Calculated properties

r2SCAN on HSE06 geometries run on wurtzite AlN in P63mc, Si on N's site, charge 0, spin 1/2, about C1 symmetry, nucleus: N with 4 Al at 1.88 to 1.91 Å, 3.13 Å from the atom with the most spin, mean of 2 alike finished: quadrupole coupling eQVzz/h of ¹⁴N = 0.28 MHz, net spin on the atom (in its Voronoi cell) = 0.074 electrons
PBEsol on HSE06 geometries run on β-trisilicon tetranitride, O–Ge complex (Oᵢ–Ge_Si), charge -1, spin 1/2, about C1 symmetry, nucleus: N with 2 Si at 1.71 to 1.78 Å and 1 Ge at 1.82 Å, 2.17 Å from the atom with the most spin (remark: this charge is never the stable one; the sign means little, as η is near 1) finished: quadrupole coupling eQVzz/h of ¹⁴N = 1.35 MHz
r2SCAN on HSE06 geometries run on wurtzite GaN in P63mc, interstitial N next to interstitial N, charge +1, spin 1/2, about C1 symmetry, nucleus: N with 1 N at 1.40 Å and 3 Ga at 1.94 to 2.01 Å, 1.4 Å from the atom with the most spin finished: quadrupole coupling eQVzz/h of ¹⁴N = 4.31 MHz, net spin on the atom (in its Voronoi cell) = 0.041 electrons
r2SCAN on HSE06 geometries run on h-BN in P63/mmc, vacancy of B next to interstitial H, at the measured lattice, charge 0, spin 1, about C2v symmetry, nucleus: N with 3 B at 1.44 to 1.45 Å, 2.36 Å from the atom with the most spin, mean of 2 alike, the lower in isotropic coupling's size of 2 such finished: quadrupole coupling eQVzz/h of ¹⁴N = -0.33 MHz, net spin on the atom (in its Voronoi cell) = 0.050 electrons